DFT results

| crystal | space group | method | magnetic moment per atom [Bohr magnetons per atom] |
|---|---|---|---|
| orthorhombic Pt7PbBa16O24 | Amm2, no. 38 | r²SCAN | 0.00 |